{"formula": "AgCuHf", "sg": "#129", "xc": "HSE06", "calculated band gap [eV]": 0.00}